First-principles data

AuAgSb (space group No. 216) was studied in r2SCAN+SOC, where its formation energy per atom equals -0.02 eV per atom.
Ti2Rh3 (space group No. 139) was studied in r2SCAN+rVV10 (remark: doubtful: it includes the strain energy of another functional's geometry), where its formation energy per atom equals -0.75 eV per atom.
Within HSE06 hybrid DFT, SrLaSi4 (space group I-4m2) (remark: doubtful: it includes the strain energy of another functional's geometry) is found to have a formation energy per atom of -0.54 eV per atom.
Within OFR2, W2Pt6Cu3Ag (space group No. 107) (remark: doubtful: it includes the strain energy of another functional's geometry) is found to have a formation energy per atom of -0.18 eV per atom.
Within r2SCAN+D4, LaPTe (space group Pnma) is found to have a formation energy per atom of -1.43 eV per atom.
YCo2P2 (space group No. 129) was studied in DFT (PBEsol), where its formation energy per atom equals -1.13 eV per atom.
Within PET-OMat-S (machine-learned potential), Nb4Pt5 (space group No. 139) is found to have a formation energy per atom of -0.50 eV per atom.
Within optB88-vdW, Nb2Mo2AlC3 (space group P63/mmc) (remark: doubtful: it includes the strain energy of another functional's geometry) is found to have a formation energy per atom of -0.42 eV per atom.
Within HSE06 hybrid DFT, La2W3O12 (lanthanum(III) tungstate) (space group No. 15) is found to have a formation energy per atom of -2.69 eV per atom. Experiment gives it a formation enthalpy of -4540 kJ/mol.
FeCo3Pd3 (space group No. 44) was studied in PET-OMat-S (machine-learned potential), where its formation energy per atom equals 0.02 eV per atom.
Within HSE06 hybrid DFT, Ba4CaF10 (space group No. 87) is found to have a formation energy per atom of -4.02 eV per atom.
Within DFT (PBEsol), WRh3 (space group No. 194) is found to have a formation energy per atom of -0.30 eV per atom.
A sheet of HfZr2Se3Te3 (space group No. 8) (layer number N = 1) was studied in HSE06+D3(BJ) (remark: doubtful: it includes the strain energy of another functional's geometry), where its formation energy per atom equals -1.09 eV per atom.
Within r2SCAN meta-GGA, FeCo3Ni8 (space group No. 162) is found to have a formation energy per atom of -0.03 eV per atom.
Al4NAsBiSb (space group No. 6) was studied in optPBE-vdW (remark: doubtful: it includes the strain energy of another functional's geometry), where its formation energy per atom equals -0.30 eV per atom.
Within MS1, Mg3WO6 (space group P21/c) (remark: doubtful: it includes the strain energy of another functional's geometry) is found to have a formation energy per atom of -2.56 eV per atom.